First-principles data

When TeSe3O [P1] (+3% biaxial strain in the (001) plane) is calculated with TASK, the orientationally averaged effective hole mass (harmonic average) is 0.826 m_0.